DFT results

Calculations on splitting of Si(OH)3–CH3 (a cluster mimicking low-k organosilica) at the Si–C bond by HF and H3O⁺ acting together in water (3 further explicit waters, etchant at 1 mol/L, its parts already together, associative path) with DLPNO-CCSD(T)/CBS//B3LYP-D4 plus ωB97M-V/SMD solvation (remark: this method missed its lab check; the change with temperature is unreliable) yield a log10 of the Eyring rate per bond in s⁻¹ (80 °C, 1 mol/L of preassociated etchant) of -13.3. Calculations on the gas-phase reaction [Sr(OtBu)2]2 → 2 Sr(OtBu)2 with ωB97M(2)//PBE0-D3(BJ) (remark: not checked against measurements) yield a dissociation enthalpy at 298 K of 265.5 kJ/mol. Calculations on O-site Te in monoclinic ZrO2 [P2_1/c, No. 14] (on the O site with 4 Zr neighbours at a mean 2.21 Å, net spin 1 μB at charge +3 and 0 μB at charge +2, in a metastable form at charge +2) with DD-r²SCAN (remark: it has rearranged away from the named sites; one charge is never the lowest (negative U); the host also self-traps holes; such values missed their lab check) yield a vertical emission energy if radiative (hole capture at charge +2) of 1.63 eV and a vertical photoionization energy (hole release from charge +3) of 4.17 eV. Calculations on the gas-phase dissociative electron attachment e⁻ + AlH3(NCMe) → AlH3⁻ + MeCN (NCMe: acetonitrile) with PBE0-D3(BJ)//ωB97X-D3(BJ) (remark: not checked against measurements) yield a thermochemical threshold energy at 0 K of 0.43 eV. With r²SCAN on HSE06 geometries, we obtain for a vacant Ge site adjacent to a vacant O site in argutite (GeO2) (charge -1, spin 1/2, about Cs symmetry, nucleus: O with 2 Ge at 1.78 Å, 2.78 Å from the atom with the most spin, mean of 2 alike) a net spin on the atom (in its Voronoi cell) of 0.040 electrons. With CCSD(T)//PBE0-D3(BJ), we obtain for the gas-phase reaction Zr(OMe)4(NHMe2) → Zr(OMe)4 + HNMe2 (remark: not checked against measurements) a bond dissociation enthalpy at 298 K of 73.7 kJ/mol. With DFT (PBEsol), we obtain for tin as a solute on the (0001) face of Ru [P6_3/mmc, No. 194] (unreconstructed, with the B step (close-packed, with a triangular microfacet), on the vicinal (01-19) surface with terraces 10.5 Å wide on average, between A and B steps in turn, one Sn per 8.1 Å of step, relative to Sn in place of a top-layer Ru atom in the terrace's middle) (remark: not checked against measurements) a site energy (in place of a step-edge Ru atom) of -0.37 eV, a site energy (in place of a top-layer Ru atom at the step's foot) of 1.61 eV, a site energy (attached to the step as an adatom, with the extra Ru atom at the bulk's energy) of 0.00 eV and a site energy (as an adatom on the terrace, with the extra Ru atom at the bulk's energy) of 0.76 eV. Calculations on interstitially incorporated Sn in amorphous W4N (relaxed from the largest voids, mean over sites) with DFT (r2SCAN) (remark: a learned potential made the glass) yield a Bader charge of Sn (at rest) of 0.11 e, a Bader volume of Sn (at rest) of 17.0 Å³, a magnetic moment of Sn (at rest) of 0.0 μB and a distance from Sn to its nearest atom (at rest) of 2.46 Å. With r²SCAN+rVV10, we obtain for the etch step H(g) → H (on its neighbour Ge), with the surface's Si-Ge parted (the first reaction of H• near the Si-Ge back bond of (*Ge)2(*SiH)SiH; Ge in place of two of the site's Si neighbours) on Si(100)-(2×1), with one H on each dimer atom (1.18 nm² cell) a zero-point correction to the reaction energy (from the separated reactants to the product) of 0.18 eV. With transition-state theory on r²SCAN+rVV10, we obtain for the reaction Mo(CO)6 → Mo(CO)5* + CO at a full inhibitor layer of benzotriazole (bound by benzotriazole + NH2* → C6H4N3* + NH3; 3.4 per nm²), less one molecule per cell, on amorphous Si3N4 with 4.3 NH2 and 4.3 NH per nm² (1.16 nm² cell, gas at 10 Pa) (remark: not checked against measurements; its edge-sharing tetrahedra may be unusually reactive; one patch of a glass that a learned potential made; the slab has a lower form; with estimated vibrations) a log10 of the prefactor of the reaction from the adsorbed state in s⁻¹ (250 °C) of 11.6 and a log10 of the rate constant of the reaction from the adsorbed state in s⁻¹ (250 °C) of -3.6. Calculations on an O atom (bonded to 2 Ga and 1 Zn; 3.40 Å from the defect) at an O vacancy holding two H (charge 0; as two H on metals; the missing O was bonded to 3 Ga; nearest metals Ga at 1.9 Å, Ga at 2.0 Å, Ga at 2.4 Å, Ga at 3.3 Å and Ga at 3.4 Å) in amorphous Ga-Zn-O with Ga:Zn = 2:1 with DFT (r2SCAN) (remark: such values missed their lab check; a learned potential made the glass) yield a quadrupole coupling C_Q of ¹⁷O of 6.40 MHz and a field-gradient asymmetry η of 0.23. With HSE06 on r²SCAN geometries, we obtain for an O atom (bonded to 4 In at 2.20 to 2.44 Å) in amorphous In-Ga-Zn oxide (In:Ga:Zn = 10:1:1) (defect-free, quenched sample 2) (remark: such values missed their lab check; a learned potential made the glass; the sign means little, as η is near 1) a quadrupole coupling C_Q of ¹⁷O of 2.82 MHz. With HSE06 on r²SCAN geometries, we obtain for an O atom (bonded to 2 In and 2 Zn; 2.89 Å from the defect) at interstitial H (charge +1; as a hydroxyl; nearest metals Zn at 2.4 Å, In at 2.6 Å, Ga at 2.6 Å, In at 2.8 Å and In at 2.9 Å) in a-InGaZnO4 (cooling rate 270 K/ps) (remark: such values missed their lab check; a learned potential made the glass) a quadrupole coupling C_Q of ¹⁷O of -2.12 MHz. Calculations on an O atom (neighbours Ga at 1.96 Å (which has 4 O), Ga at 2.00 Å (5 O), Zn at 2.01 Å (4 O), In at 2.31 Å (6 O); 2.58 Å from the defect) at interstitial H (charge 0; as H on metal; nearest metals Zn at 1.9 Å, Zn at 1.9 Å, In at 2.8 Å, In at 3.0 Å and Ga at 3.2 Å) in In-Ga-Zn oxide (amorphous, 2:3:1 metal atomic ratio) with DFT (r2SCAN) (remark: a learned potential made the glass; this form is never the stable one in HSE06) yield a net s spin on the atom (in its PAW sphere) of 0.004 electrons and a net p spin on the atom (in its PAW sphere) of 0.075 electrons. Calculations on the gas-phase reaction Zr(NH2)(OMe)3 → Zr(NH2)(OMe)2 + OMe with PBE0-D3(BJ) yield a Zr-O distance to the leaving ligand in the reactant of 1.929 Å, a total Wiberg-Mayer bond order to the leaving ligand of 0.94, a relaxed force constant of the bond that breaks of 362 N/m, a Bader charge on the leaving ligand in the reactant of -0.67 e and an electronic dissociation energy to unrelaxed fragments of 493 kJ/mol. With PBE0-D3(BJ)//ωB97X-D3(BJ), we obtain for the gas-phase dissociative electron attachment e⁻ + GeMe3(SiMe3) → GeMe3 + SiMe3⁻ (remark: not checked against measurements) a thermochemical threshold energy at 0 K of 2.44 eV. Calculations on an isolated pair of neutral K and Ti atoms (lowest electronic state found, relative to the separate atoms) with scalar-relativistic Hartree-Fock (remark: not checked against measurements) yield an interaction energy (1.8 Å apart) of 6.826 eV, an interaction energy (2 Å apart) of 4.144 eV, an interaction energy (2.2 Å apart) of 2.801 eV, an interaction energy (2.4 Å apart) of 2.063 eV, an interaction energy (2.6 Å apart) of 1.602 eV and an interaction energy (2.8 Å apart) of 1.145 eV. With LAK on r²SCAN geometries, we obtain for a Ga atom (neighbours O at 1.89, 1.89 and 1.89 Å; nearest metal Ga at 3.03 Å; 2.33 Å from the defect) with the most spin in its sphere at an O vacancy holding one H (charge 0; as H on metal; the missing O was bonded to 3 Ga; nearest metals Ga at 1.6 Å, Ga at 1.9 Å, Ga at 2.3 Å, Ga at 3.4 Å and Ga at 3.6 Å) in amorphous In-Ga-O with In:Ga = 1:5 (remark: not checked against measurements; a learned potential made the glass; the isotropic part lacks core polarization; this form is never the stable one in HSE06) an isotropic ⁶⁹Ga hyperfine coupling of 3297 MHz, a principal ⁶⁹Ga hyperfine value (smallest in size) of 3213 MHz, a principal ⁶⁹Ga hyperfine value (middle in size) of 3214 MHz and a principal ⁶⁹Ga hyperfine value (largest in size) of 3463 MHz. Calculations on H2S on an initially clean (100) surface of TaC (coverage 0.78 per nm², intact) with r²SCAN+rVV10 yield a net Bader charge on the adsorbate of 0.03 e and a work function change on adsorption of -0.34 eV. With PBE0-D3(BJ)//ωB97X-D3(BJ), we obtain for the gas-phase dissociation RuCp(SiH3)(CO)2 → RuCp(CO)2 + SiH3 (remark: not checked against measurements) a bond dissociation energy at 0 K of 3.05 eV. Calculations on amorphous HfO2 with 6.7 OH/nm² after adsorption of 3.3 HCl/nm² (1.20 nm² cell) with rev-vdW-DF2//r²SCAN+rVV10 (remark: a rebuilt layer, which a real surface needn't reach; one patch of a glass that a learned potential made) yield a shift of the vacuum level from the unmodified surface (against the potential deep in the slab) of 0.83 eV. With PBEsol ΔSCF on r²SCAN+rVV10 geometries, we obtain for a surface O atom (bonded to Si, and to Si of the adsorbate; 0.1 Å above the adsorbate-free surface's top heavy atom) beside the adsorbed product of the step O-SiH2(NEt2)* → O-SiH2(NHEt)* + CH2=CH2 (earlier: SiH2(NEt2)2 binds at O-H and loses NEt2 as HNEt2) on (101) surface of α-cristobalite SiO2 with a single-silanol density of 4.9 nm⁻² (coverage 0.61 per nm²) (remark: its lab check passed, but had no case like this; the product may have lower forms) a core-level O 1s binding energy (from the vacuum level of the adsorbate-free surface, calibrated to one measured line) of 538.00 eV and a core-level O 1s binding-energy shift (relative to the substrate's own line) of 0.06 eV. With r²SCAN+rVV10, we obtain for the reaction C5H7O2* + H2 → Hacac + H* at a full inhibitor layer of acetylacetone (enol) (bound by Hacac → C5H7O2* + ½ H2; 3.3 per nm²) on pristine Mo(110) (1.54 nm² cell) a lower bound on the transition state's imaginary frequency of 807 cm-1 and a zero-point correction to the transition-state energy (relative to the separated reactants) of 0.10 eV. Calculations on a vacant As site in ZB GaAs (charge 0, spin 1/2, about Cs symmetry, nucleus: As with 4 Ga at 2.44 to 2.48 Å, 2.48 Å from the atom with the most spin, mean of 2 alike) with r²SCAN on HSE06 geometries (remark: this charge is never the stable one; the isotropic part lacks core polarization; in a test radical the isotropic part was over 25% off the all-electron value) yield an isotropic ⁷⁵As hyperfine coupling a of 126 MHz and an axial ⁷⁵As hyperfine coupling b (A∥ = a + 2b) of 17.6 MHz. With DD-PBE0 on r²SCAN+rVV10 geometries, we obtain for rutile TiO2 with 1 Sr for Ti and 1 O vacancy in 16 formula units (lowest arrangement found, stress-free, space group Cm) (remark: not checked against measurements; the rutile cell is partly reconstructed; the rutile cell can't hold a distortion that may lower it) a calculated band gap of 3.36 eV. With a mean-field microkinetic model on RPBE//rev-vdW-DF2 (worse than guessing on published processes), we obtain for thermally activated (plasma-free) ALD of TaSi2 on TaSi2(10-12) with Si termination, half-cycles in the order TaI5, SiH3Cl (doses: 10 Pa for 2 s then 100 Pa for 10 s, with 5 s purges) (remark: this model missed its lab check; growth from the precursor alone may be false; saturation is unsure, as dense layers rebuild the surface; self-limited growth) a net Si growth per cycle (400 °C) of 6.2 atoms/nm² and a net Ta growth per cycle (400 °C) of 3.1 atoms/nm². With r²SCAN ΔSCF, we obtain for an O atom (neighbours Zn at 1.90 Å (which has 3 O), Zn at 1.96 Å (4 O), Zn at 1.97 Å (4 O), Zn at 2.00 Å (4 O); 2.68 Å from the defect) at an O vacancy (charge +2; the missing O was bonded to 1 In and 2 Zn; nearest metals In at 2.1 Å, Zn at 2.3 Å, Zn at 3.0 Å, Ga at 3.3 Å and Zn at 3.4 Å) in In-Ga-Zn oxide (amorphous, 1:3:6 metal atomic ratio) (remark: not checked against measurements; a learned potential made the glass; without the cell's charged background, about 0.2 eV higher per unit of positive charge) a core-level O 1s binding-energy shift (relative to its element's mean in the defect-free film) of 0.48 eV. With DFT (PBEsol), we obtain for Hf0.5Zr0.5O2 (polar orthorhombic Pca2₁) doped with Cr on 6.25% of the cation sublattice and charge-balanced by vacancies on 1.56% of O sites (stress-free, one quasi-random Hf15Zr15Cr2O63 cell, single domain, axis 1 the long one and 3 along the polarization as counted from fluorite) (remark: not checked against measurements) a piezoelectric constant e33 of -1.50 C/m², a piezoelectric constant e31 of -1.24 C/m², a piezoelectric constant e32 of -1.33 C/m², a piezoelectric constant e15 of -0.19 C/m² and a piezoelectric constant e24 of 0.64 C/m². Calculations on HF adsorbed at the (011) face of IrSi with Si termination (axis convention b < a < c) with r²SCAN+rVV10//rev-vdW-DF2 (remark: the same calculation in rev-vdW-DF2 missed its lab check on binding energies) yield a harmonic free energy of adsorption at 10 Pa (200 °C) of 0.55 eV, a harmonic free energy of adsorption at 10 Pa (300 °C) of 0.74 eV and a harmonic free energy of adsorption at 10 Pa (400 °C) of 0.93 eV. With ωB97M(2) with measured sublimation enthalpies and rev-vdW-DF2's formation energy of the solid, we obtain for the reaction 3 Ir(acac)3(g) + 7/2 H2(g) + 5 SiH4(g) → Ir3Si5(s) + 9 CH3CHCH2(g) + 9 CH2CO(g) + 9 H2O(g) (acac: acetylacetonate) (remark: the same calculation in ωB97M-V missed its lab check) a reaction enthalpy at 298 K of 3.89 eV. With LAK, we obtain for La substituting for Al in a stack of amorphous Al2O3 sandwiched between W(110) electrodes, with 6.2 nm⁻² of excess O (9.5 Å from the electrode's outer plane at interface 1, in the amorphous Al2O3, at a site bonded to 5 O, 8.8×10¹³ per cm²) (remark: one site in one model) a charge state at the electrode's Fermi level of 0.00 e. With DLPNO-CCSD(T)/CBS//B3LYP-D4 plus ωB97M-V/SMD solvation, we obtain for aqueous-phase Si–H bond breaking induced by OH⁻ in the SiH(GeH3)F–H cluster representing SiGe (3 further explicit waters, etchant at 1 mol/L, associative path) (remark: this method missed its lab check; no saddle was found, so a constrained structure stands in for it) a Gibbs energy of the second transition state relative to the separated reactants (Si-H breaks, 25 °C) of 39.3 kJ/mol.